Computed values

We ran mBEEF on the (110) face of Ti-Fe-Pt compound Ti2FePt (P4/mmm, no. 123) (10.1 Å film) (remark: doubtful: it includes the strain energy of another functional's geometry) and found that its E_surf is 2.23 J/m2.